Formula, Symmetry, Case, Method, Result, measured
rock-salt BaSe, -, uniaxial strain ∥ [111]: +3.6%, PBEsol, lowest Γ-point phonon frequency excluding acoustic modes (imaginary reported as negative) 102.1 cm⁻¹; mean high-frequency relative permittivity 5.469; polarization-averaged long-wavelength refractive index 2.339, "unstrained BaSe (cubic, Fm-3m): refractive index 2.268 (at 589 nm, 298 K); unstrained BaSe (rock-salt, Fm-3m): electronic permittivity 4.9"
SbInSe2Te, R3m, -, PBE+D3(BJ), lowest Γ-point phonon frequency excluding acoustic modes (imaginary reported as negative) 44.55 cm⁻¹, -
As2Te3, C2/m, -, PBE+D3(BJ), lowest Γ-point phonon frequency excluding acoustic modes (imaginary reported as negative) 47.29 cm⁻¹, -
ferroelectric CsH2PO4, -, (001) plane strained biaxially by -0.8%, PBEsol, lowest Γ-point phonon frequency excluding acoustic modes (imaginary reported as negative) 23.52 cm⁻¹; mean high-frequency relative permittivity 2.461; polarization-averaged long-wavelength refractive index 1.569, "unstrained CsH2PO4 (P21/m): refractive index 1.524 (at 589 nm, greatest principal value, optical microscopy)"